We ran r2SCAN + spin-orbit coupling on positive charge carriers (holes) in monoclinic Sr2SnBiP in P21/m, No. 11 (remark: The undoped crystal's own electrons and holes change the coefficient by 10 μV/K or more up to 10¹⁹ per cm³ at 600 K and up to 10²⁰ at 900 K, and the second set's often at heavier doping and lower temperature too. Those values, of which some even have their sign reversed, hang on the gap, and on giving electrons and holes the same relaxation time. r2SCAN usually makes a gap too narrow. HSE06 gives these bands a gap of 0.40 eV) and found that its S at carrier concentration 1e+18 cm⁻³ and T = 900 K is -177 μV/K, its S at carrier concentration 1e+19 cm⁻³ and T = 900 K is -54 μV/K, its S at carrier concentration 1e+20 cm⁻³ and T = 900 K is 235 μV/K and its S at carrier concentration 1e+21 cm⁻³ and T = 900 K is 92 μV/K.